Computed values

Formula & Symmetry & Case & Method & Remark & Surface energy [J/m2] & measured \\
\hline
(11$\bar{2}$0)-oriented MoPH surface & P$\bar{6}$m2, #187 & 7.6 Å film & CHGNet 0.3.0 (machine-learned potential) & - & 1.04 & - \\
baddeleyite-type TiO2 & P21/c & (010) surface, 4.9 Å film & DFT (PBE) & doubtful: it includes the strain energy of another functional's geometry & 1.50 & TiO2 (rutile, P42/mnm): mean surface energy = 2.2 J/m² (anhydrous surface) \\
(110)-oriented L21 FeCo$_2$Ge surface & - & 8.0 Å film & SevenNet-0 (machine-learned potential) & - & 1.69 & - \\
(11$\bar{2}$0)-oriented AgAl surface & R$\bar{3}$m, #166 & 7.4 Å film & r2SCAN+SOC & doubtful: it includes the strain energy of another functional's geometry & 0.91 & - \\
FeCoSi4 & R-3m & (11-20) surface, 3.8 Å film & DFT (PBE) & doubtful & 1.53 & - \\
(110)-oriented zincblende titanium carbide surface & - & 10.0 Å film & DFT (PBE) & doubtful: it includes the strain energy of another functional's geometry & 1.89 & TiC (Fm-3m): mean surface energy = 1.19 J/m² (face) \\
(001)-oriented Ni$_2$Cu$_3$ surface & C2/m, #12 & 5.3 Å film & EAM (force field) & - & 2.86 & - \\
(010)-oriented Ag$_3$SnP$_7$ surface & P2$_1$/m, #11 & 5.5 Å film & DFT-LDA & doubtful: it includes the strain energy of another functional's geometry & 0.93 & - \\